Formula	Symmetry	Case	Method	Remark	Result
NiAs-type AuSn	-	dilute Sr impurity	DFT (r2SCAN)	it replaces Sn	ΔH_sol at saturation 0.99 eV; solute-induced volume change 10.4 Å³ per solute atom
hexagonal Ti₃Rh₂In₃	P6̄2m	dilute Zn impurity	DFT (r2SCAN)	it replaces In	ΔH_sol at saturation 0.28 eV; solute-induced volume change -5.5 Å³ per solute atom
LaNi2Al3	Cmcm	dilute Cu solute	DFT (r2SCAN)	it replaces Ni	ΔH_sol at saturation 0.13 eV; solute-induced volume change 2.5 Å³ per solute atom
eta-W₃Fe₃N	-	dilute O substituting for N (O(N))	DFT (r2SCAN)	-	ΔH_sol at saturation 1.91 eV; solute-induced volume change 0.0 Å³ per solute atom
cubic Ti₇SiN₈	Fm3̄m	dilute O substituting for N (O(N))	DFT (r2SCAN)	-	ΔH_sol at saturation 0.76 eV; solute-induced volume change 0.9 Å³ per solute atom
cubic Nb₄Ni₂N	Fd3̄m	dilute Cr impurity	DFT (r2SCAN)	it replaces Nb	ΔH_sol at saturation 0.35 eV; solute-induced volume change -5.7 Å³ per solute atom; solute magnetic moment 1.9 μ_B
orthorhombic BaRu₂Ge₂	Fddd	dilute Ga impurity	DFT (r2SCAN)	it replaces Ge	ΔH_sol at saturation 0.29 eV; solute-induced volume change 1.2 Å³ per solute atom
Mn3IrGe	P213	dilute Mo solute	DFT (r2SCAN)	it replaces Mn	ΔH_sol at saturation 0.64 eV; solute-induced volume change 0.9 Å³ per solute atom; solute magnetic moment 0.2 μ_B
D022 TiAl3	I4/mmm	dilute Sn solute	DFT (r2SCAN)	it replaces Al	ΔH_sol at saturation 0.19 eV; solute-induced volume change 6.5 Å³ per solute atom
tetragonal Nb₅Ge₃	-	dilute P impurity	DFT (r2SCAN)	it replaces Ge	ΔH_sol at saturation 0.43 eV; solute-induced volume change -3.8 Å³ per solute atom
C40 niobium disilicide	-	dilute B substituting for Si (B(Si))	DFT (r2SCAN)	-	ΔH_sol at saturation 2.00 eV; solute-induced volume change -5.6 Å³ per solute atom
tetragonal V₈N	P4₂/mnm	dilute O substituting for N (O(N))	DFT (r2SCAN)	-	ΔH_sol at saturation 0.02 eV; solute-induced volume change -0.2 Å³ per solute atom
trigonal V₂C (vanadium hemicarbide)	P3̄m1	dilute O substituting for C (O(C))	DFT (r2SCAN)	-	ΔH_sol at saturation 0.33 eV; solute-induced volume change -0.7 Å³ per solute atom
NbGe2	P6222	dilute As solute	DFT (r2SCAN)	it replaces Ge	ΔH_sol at saturation 0.56 eV; solute-induced volume change 0.5 Å³ per solute atom
orthorhombic Cu2GeSe3	Imm2	dilute Rh solute	DFT (r2SCAN)	it replaces Ge	ΔH_sol at saturation 1.83 eV; solute-induced volume change -6.9 Å³ per solute atom
B20 cobalt monosilicide	P2₁3	dilute As impurity	DFT (r2SCAN)	it replaces Si	ΔH_sol at saturation 1.05 eV; solute-induced volume change 3.1 Å³ per solute atom